{"compound": "LaYO3", "space_group": "R-3", "system": "(0001) surface, 10.2 Å film", "method": "r²SCAN", "theoretical direct band gap [eV]": 2.516}
{"compound": "rock-salt uranium monoantimonide", "system": "neutral interstitial Sb (Sb_i), Sb-rich limit, 32-atom supercell", "method": "optB88-vdW", "remark": "doubtful: it includes the strain energy of another functional's geometry", "energy of formation [eV]": 2.47}
{"compound": "BaSrMg2Ag2", "space_group": "Fmm2", "method": "vdW-DF3-opt2", "near-Fermi-level density of states (DOS, window half-width ≈ 0.4 eV) [states/eV per atom]": 0.659}
{"compound": "BaPt2Al2", "space_group": "I4/mmm", "system": "Pd substituting for Pt, 10% Pd", "method": "r²SCAN", "near-Fermi-level density of states (DOS, window half-width ≈ 0.4 eV) [states/eV per atom]": 0.438}